Simulation summary

Task: estimate the PBEsol on HSE06 geometries result for a vacant indium site (Va_In) in IGZO (space group P2/m) (Ga and Zn ordered in rows, charge -2, spin 1/2, on the In site with 6 O at a mean 2.19 Å, about Cs symmetry, nucleus: Zn with 5 O at 1.96 to 2.21 Å, 2.02 Å from the atom with the most spin) (remark: the isotropic part lacks core polarization).
Answer: isotropic ⁶⁷Zn hyperfine coupling a -20.4 MHz and axial ⁶⁷Zn hyperfine coupling b (A∥ = a + 2b) 4.96 MHz

Q: What does DD-PBE0 on HSE06 geometries give for a manganese-for-zinc substitution (Mn_Zn) in wurtzite zinc oxide (charge +2, spin 3/2, about Cs symmetry, nucleus: Zn with 4 O at 1.93 to 2.13 Å, 3.32 Å from the atom with the most spin, mean of 2 alike) (remark: the isotropic part lacks core polarization)?
A: The isotropic ⁶⁷Zn hyperfine coupling a is 2.17 MHz and the axial ⁶⁷Zn hyperfine coupling b (A∥ = a + 2b) is 0.20 MHz.